First-principles data

* an extra N atom in amorphous Ir45Ta55, mean over cells, without zero-point energy: PBEsol on rescaled r2SCAN geometries (remark: not checked against measurements; for H in metallic glasses such barriers are mostly above the measured ones; a learned potential made the glass) activation energy of permeation (per atom, from N2 gas) 0.10 eV, activation energy of diffusion 2.90 eV
* amorphous In-Ga oxide (In:Ga = 2:1), In atom (bonded to 6 O; to 7 O without the defect; 2.50 Å from the defect) at interstitial H (charge -1; as a hydroxyl; nearest metals In at 2.4 Å, In at 2.5 Å, In at 2.5 Å, In at 2.6 Å and Ga at 3.0 Å): r2SCAN (remark: not checked against measurements; a learned potential made the glass; metals trap two of the electrons, and in HSE06 such forms are almost never as stable as charge +1; includes a lasting rearrangement of the glass; without the cell's charged background, about 0.2 eV higher per unit of positive charge; with the core hole its sign may differ) initial-state In 1s binding-energy shift (relative to its element's mean in the defect-free film) -0.03 eV, initial-state In 1s binding-energy shift (relative to the same atom without the defect) -0.07 eV
* pristine (111) facet of Rh, ordered monolayer of the carboxylic acid C12H25NO2 (R-COOH → RCOO* + ½ H2, R = 11-aminoundecyl), grafting density 5.36 molecules/nm², 1 per simulation cell: rev-vdW-DF2 (remark: not checked against measurements) reaction energy per molecule (from the uncoated surface and the gas, negative if favourable) -1.75 eV, reaction energy per area (from the uncoated surface and the gas, negative if favourable) -9.4 eV/nm², work function of the uncoated surface 5.46 eV
* TiN(111) capped by a complete NH layer occupying the next N layer's sites, reaction N-H* + ZrCp(NMe2)3 → N-Zr(C5H5)(NMe2)2* + HNMe2 (first ligand exchange), 0.93 nm² slab cell: rev-vdW-DF2//r2SCAN+rVV10 (remark: not checked against measurements; includes a rearrangement after desorption) desorption energy of the gaseous product -0.96 eV
* amorphous In-Ga-Zn oxide (In:Ga:Zn = 2:1:3), O atom (bonded to 1 In and 3 Zn at 1.97 to 2.28 Å), defect-free, quenched sample 5: r2SCAN with semicore states (remark: such values missed their lab check; a learned potential made the glass) quadrupole coupling C_Q of ¹⁷O -1.24 MHz
* Y2O3(111) (bixbyite, fluorinated, bridging F at 3.1 nm⁻²), surface Y atom (bonded to 5 O, and to Cl of the adsorbate; 1.4 Å below the adsorbate-free surface's top heavy atom) beside reacted MoO2Cl2 (split into ClMoO2 (on O and Y) and Cl (on Y)), areal coverage of 0.52 per square nanometer: r2SCAN ΔSCF on r2SCAN+rVV10 geometries (remark: its lab check passed, but had no case like this; its calibration, in a metal, may not carry over; other products may be lower; less sure for a transition metal in a compound) core-level Y 3d5/2 binding energy (from the vacuum level of the adsorbate-free surface, calibrated to one measured line) 161.38 eV
* atomic Al adsorbed on Al/Rh-terminated RhAl(110) precovered with 4.0 Cl per nm², simulation cell of 1.01 nm² in the surface plane: rev-vdW-DF2 (remark: the layer rearranges into a higher form than its reference, and a lower one may exist; an adsorbed state may be short-lived) net Bader charge on the adsorbate 1.11 e, work function change on adsorption -0.16 eV, highest harmonic wavenumber of the adsorbate 298 cm-1
* CoTi (Pm-3m), C bound to the Ti vacancy, C with 2 Co and 4 Ti neighbors, one Co having left its site to become an antisite on the Ti sublattice: r2SCAN (remark: run without spin, though r2SCAN and PBEsol would make the crystal ferromagnetic) vibrational energy ħω of C in the fixed host (lowest of three modes) 75 meV, vibrational energy ħω of C in the fixed host (middle of three modes) 76 meV, vibrational energy ħω of C in the fixed host (highest of three modes) 86 meV
* BN (boron nitride) (F-43m), knocked-on nitrogen atom, 184-atom simulation box at 0 K, one trajectory at recoil energy 35.7 eV, 4 bonded B neighbours, knock-on along [-0.2 -1 -0.57] at 29° to the direction towards one of them, B atom 1.4 Å forward along the recoil axis and 0.8 Å off it: r2SCAN molecular dynamics kinetic energy of the struck atom (at 26.31 fs) 0.54 eV, kinetic energy of the struck atom (at 39.61 fs) 0.35 eV, kinetic energy of the struck atom (at 59.68 fs) 0.53 eV, kinetic energy of the struck atom (at 88.36 fs) 0.22 eV, kinetic energy of the struck atom (at 130.5 fs) 0.26 eV
* aluminum and hydrogen co-doped monoclinic HfO2 (P21/c) with cation-site and anion-site dopant fractions of 6.25% and 3.12% respectively, fully relaxed, single Hf30Al2O62H2 SQS: r2SCAN+rVV10 (remark: not checked against measurements) energy relative to the polar Pca21 phase -31.5 meV per formula unit
* non-crystalline In–Ga–Zn oxide with [In]:[Ga]:[Zn] = 1:1:4, Zn atom (bonded to 4 O; 2.35 Å from the defect) at an O vacancy holding one H (charge -1; as H on metal; the missing O was bonded to 1 In and 2 Zn; nearest metals Zn at 1.6 Å, Zn at 1.8 Å, In at 1.8 Å, Zn at 2.8 Å and In at 2.9 Å): r2SCAN (remark: such values missed their lab check; a learned potential made the glass; metals trap two of the electrons, and in HSE06 such forms are almost never as stable as charge +1) quadrupole coupling C_Q of ⁶⁷Zn 13.2 MHz, field-gradient asymmetry η 0.73
* VN (vanadium nitride) (P-6m2), K diffusing by the vacancy mechanism, replacing vanadium, with a vanadium-site vacancy as its partner: optB86b-vdW on r2SCAN geometries (remark: not checked against measurements; a structure wasn't relaxed in its final electronic state; activation energies built on it missed their lab check) migration barrier (within the (001) plane) 2.88 eV, upper bound on the migration barrier (in all three dimensions) 3.03 eV, top of the highest hop in which the guest moves (above the lowest guest-vacancy pair) 0.40 eV
* Si3H8* → SiH3SiHSiH3* + H* on Ni/Si-terminated NiSi(111) with 1.3 iPr-amd per nm², 1.54 nm² cell, iPr-amd: N,N'-diisopropylacetamidinate: r2SCAN+rVV10//rev-vdW-DF2 (remark: the same calculation in rev-vdW-DF2 missed its lab check on clean surfaces' barriers; an adsorbed state may be short-lived; only a state on top of the layer, and a chemisorbed one may have been missed; it may split as it lands; a lower path, on which other bonds change too, may exist) activation barrier from the adsorbed reactant 0.42 eV
* CH3NCCH2 on the Al-terminated (10-11) surface of Ni2Al3: detailed balance with unit sticking on r2SCAN+rVV10//rev-vdW-DF2 (remark: the same calculation in rev-vdW-DF2 missed its lab check on binding energies) log10 of the desorption rate constant in s⁻¹ (200 °C) -16.5, log10 of the desorption rate constant in s⁻¹ (300 °C) -10.3, log10 of the desorption rate constant in s⁻¹ (400 °C) -6.0
* amorphous Ru50Ti50 with one added La atom, relaxed from the largest voids, site-averaged: r2SCAN (remark: a learned potential made the glass) Bader charge of La (at rest) 0.88 e, Bader volume of La (at rest) 19.6 Å³, magnetic moment of La (at rest) 0 μB, distance from La to its nearest atom (at rest) 2.64 Å
* wurtzite aluminum nitride (P63mc), Al_N, total magnetization (μB): 0 for q = +4, 1 for q = +3: DD-r2SCAN (remark: the same atoms are lower as another defect; one charge is never the lowest (negative U); an unsure charge correction; such values missed their lab check) vertical emission energy if radiative (electron capture at charge +4) 2.44 eV, vertical photoionization energy (electron release from charge +3) 5.17 eV, vertical emission energy if radiative (hole capture at charge +3) 1.48 eV, vertical photoionization energy (hole release from charge +4) 4.21 eV
* a-SiO2 (4.1 OH/nm²), band of the bend of CH bonded to two C and Hf (mixed with the C-C stretch of CH bonded to two C and Hf; the 3rd highest in wavenumber of 6 such; 2 modes per cell) at the reacting site after the step O-H* + (O)2Hf(C5H5)(NMe2)* → (O)3Hf(C5H5)* + HNMe2 (earlier: HfCp(NMe2)3 binds at O-H and loses NMe2 as HNMe2, then the grafted group loses NMe2 as HNMe2 to another O-H), lateral cell size 1.5 nm²: PBEsol (remark: not checked against measurements; one small patch, and a learned potential made the glass; the product may have lower forms) infrared intensity (per cell, field normal to the surface) 1.8 km/mol
* silicon (100) surface in the 2×1 reconstruction with one fluorine atom bonded to each dimer atom, Cl atom (bonded to Zr; one of 4 alike) of intact adsorbed ZrCl4, areal coverage of 0.85 per square nanometer: r2SCAN ΔSCF on r2SCAN+rVV10 geometries (remark: not checked against measurements; at best metastable, as a reacted form is lower) core-level Cl 2p3/2 binding-energy shift (relative to Cl bonded to Zr in gaseous ZrCl4) -1.14 eV, initial-state part of the Cl 2p3/2 shift (relative to Cl bonded to Zr in gaseous ZrCl4) 0.04 eV, final-state (screening) part of the Cl 2p3/2 shift (relative to Cl bonded to Zr in gaseous ZrCl4) -1.18 eV
* an O vacancy near the interface of amorphous ZrO2 on amorphous Al2O3, 0.6 Å into the amorphous ZrO2 from interface 1, total charge 0, reaction: the O vacancy + H2 → 2 H on its cations: r2SCAN (remark: one path at one site in one model; the H2 is bound to the site; an end point may not be fully relaxed; the start is hardly a minimum; the climb out of an intermediate well exceeds this barrier; more than one step, with one saddle converged; not checked against measurements) forward barrier 0.01 eV
* Ti2CN (I41/amd), interstitial O, most stable site, O takes a site of N and pushes that atom out, O next to 6 Ti and 1 C, one N atom moved from its own site to a site of C, host C displaced off the lattice sites, O taken from H2O with release of H2: PBEsol on rescaled r2SCAN geometries (remark: not checked against measurements; the lowest interstitial has a host atom off its site, which may take a high barrier to reach; in the undisturbed crystal it would dissolve less, bind to vacancies much more strongly and perhaps move faster) solution energy (without zero-point energy) 3.01 eV, solution energy (with zero-point energy from r2SCAN) 2.78 eV
* O-precovered Ru(0001) (0.25 ML, hcp sites, 2×2), intact adsorbed Hf(OtBu)4, areal coverage of 0.57 per square nanometer: r2SCAN on r2SCAN+rVV10 geometries (remark: a bond of the surface opens) work function with the adsorbate 4.25 eV
* a-InGaZnO4 model prepared by cooling at 270 K/ps, O atom (bonded to 2 In and 2 Zn; 3.38 Å from the defect) at an O vacancy holding one H (charge -1; as H on metal; the missing O was bonded to 1 In, 1 Ga and 2 Zn; nearest metals Ga at 1.7 Å, Zn at 1.9 Å, In at 2.1 Å, Zn at 2.2 Å and Zn at 3.4 Å): LAK on r2SCAN geometries (remark: such values missed their lab check; a learned potential made the glass; metals trap two of the electrons, and in HSE06 such forms are almost never as stable as charge +1) quadrupole coupling C_Q of ¹⁷O 2.00 MHz
* 4H-SiC (P63mc), vanadium (V, which isn't a vacancy) on Si's site, 4H polytype, charge -1, spin 1, on the quasi-cubic site of Si, about C3v symmetry, nucleus: Si with 4 C at 1.84 to 1.90 Å, 3.09 Å from the atom with the most spin, mean of 6 alike: HSE06 net spin on the atom (in its Voronoi cell) 0.009 electrons, net s spin on the atom (in its PAW sphere) 0.003 electrons, net p spin on the atom (in its PAW sphere) 0.005 electrons
* H_i in a-In-Ga-Mg-O (In:Ga:Mg = 1:1:1), simulation cell of 154 atoms, sample ID 1, Fermi level at the conduction band bottom, energies vs. ½H2: HSE06 (remark: a learned potential made the glass; not checked against measurements; includes a lasting rearrangement of the glass) formation energy at the most stable site (charge -1, as a hydroxyl beside two trapped electrons) -0.81 eV
* zinc-blende InP (F-43m), P on In's site next to Se on P's site, charge +1, atom: In with 3 P at 2.52 to 2.55 Å and 1 Se at 2.62 Å, 2.6 Å from the defect: PBEsol ΔSCF on r2SCAN geometries (remark: such values missed their lab check, which had only other elements; one k-point can split like atoms by about 0.3 eV) core-level In 3d binding-energy shift (relative to the perfect crystal) 0.28 eV
* (0001)-oriented wurtzite Al0.86B0.14N between short-circuited nitrogen-terminated TaN(111) electrodes, 8 cation planes thick, ordered alloy with zigzag chains of the rarer cation, rock-salt TaN strained to fit the film, single domain, at the interface that the polarization points away from: r2SCAN+rVV10 (remark: not checked against measurements; an electrode reconstructed; an interface reacted) areal density of contacts from the film's N to the electrode's Ta 10.8 per nm², shortest length of contacts from the film's N to the electrode's Ta 1.97 Å, mean length of contacts from the film's N to the electrode's Ta 2.22 Å, areal density of contacts from the film's B to the electrode's Ta 1.8 per nm², shortest length of contacts from the film's B to the electrode's Ta 2.56 Å, mean length of contacts from the film's B to the electrode's Ta 2.56 Å
* c-HfO2 (100) slab in vacuum (Fm-3m, 6 cation layers), H2O adsorbed on both faces, 1 per 25 Å² on each: LDA on r2SCAN+rVV10 geometries (remark: not checked against measurements; the film left that phase as it relaxed, and what it became depends on the search) excess energy per surface area (mean of both faces, relative to the crystal and free H2O at 0 K) -0.065 J/m², energy relative to the bulk monoclinic (P21/c) phase and free H2O at 0 K 148.9 meV per cation
* amorphous InGaO_x (In/Ga = 1/5), O atom (bonded to 1 In and 2 Ga; 3.23 Å from the defect) at interstitial H (charge -1; as a hydroxyl; nearest metals Ga at 2.6 Å, Ga at 2.6 Å, Ga at 2.8 Å, Ga at 2.8 Å and In at 3.0 Å): LAK on r2SCAN geometries (remark: such values missed their lab check; a learned potential made the glass; the structure isn't a minimum in HSE06; metals trap two of the electrons, and in HSE06 such forms are almost never as stable as charge +1; includes a lasting rearrangement of the glass) quadrupole coupling C_Q of ¹⁷O 1.85 MHz
* amorphous InZnO_x (In/Zn = 1/3), In atom (bonded to 6 O; to 5 O without the defect; 3.58 Å from the defect) at an O vacancy holding two H (charge 0; as two H on metals; the missing O was bonded to 3 In and 1 Zn; nearest metals In at 1.7 Å, Zn at 2.3 Å, In at 2.4 Å, In at 2.7 Å and In at 3.6 Å): HSE06 on r2SCAN geometries (remark: such values missed their lab check, which had only other elements; a learned potential made the glass; the sign means little, as η is near 1) quadrupole coupling C_Q of ¹¹⁵In -237 MHz
* amorphous Ga-Zn oxide (Ga:Zn = 2:1), Zn atom (with a share of the trapped electrons; neighbours O at 1.98, 2.08 and 2.16 Å; H at 2.02 Å; nearest metal Ga at 2.60 Å; 1.64 Å from the defect) at an O vacancy with one H 2.0 Å away (charge -1; as H on metal; the missing O was bonded to 2 Ga and 2 Zn; the metals nearest to the vacant site are Ga at 1.5 Å, Zn at 1.6 Å, Ga at 2.0 Å, Zn at 2.7 Å and Zn at 2.8 Å): r2SCAN (remark: such values missed their lab check; a learned potential made the glass; metals trap two of the electrons) quadrupole coupling C_Q of ⁶⁷Zn -18.5 MHz, field-gradient asymmetry η 0.45
* non-crystalline In–Ga–Zn oxide with [In]:[Ga]:[Zn] = 1:1:2, Ga atom (bonded to 4 O at 1.81 to 1.88 Å), melt-quench model no. 7, without defects: r2SCAN with semicore states (remark: such values missed their lab check; a learned potential made the glass) quadrupole coupling C_Q of ⁷¹Ga -8.5 MHz
* clean, distorted cubic TaN(100) surface, surface Ta atom (bonded to 5 N, and to Ru of the adsorbate; level with the adsorbate-free surface's top heavy atom) beside intact adsorbed Ru(EtCp)2, areal coverage of 0.65 per square nanometer: r2SCAN+rVV10 (remark: the thin slab distorts; the surface is metastable, as it has a lower form; a lower magnetic state wasn't used; partly dissociated, with a bond stretched by over 18%; a bond of the surface opens) shortest bond length Ta-N 2.15 Å, longest bond length Ta-N 2.76 Å, bond length Ta-Ru (to the adsorbate) 2.28 Å